Calculated properties

Compound & Symmetry & System & Functional & Remark & Result \\
\hline
ordered LiI0.5Br0.5 & P4/mmm, #123 & - & PET-OMAD-S (machine-learned potential) & doubtful: the cell and its end members may not have kept one structure & energy of mixing from LiBr and LiI in the Fm-3m structure 26.20 meV/atom \\
layered LiCoO2 & - & -3% biaxial strain in the (10-10) plane & PBEsol & doubtful & hole mass (harmonic mean over directions) 3.680 m_e; mean in-plane stress, positive in tension -10.92 GPa \\